First-principles data

SnCl₄²⁻ (aq), distorted seesaw, singlet by B3LYP-D4/C-PCM with no outer waters → shortest bond length from Sn to Cl 2.580 Å, longest bond length from Sn to Cl 2.859 Å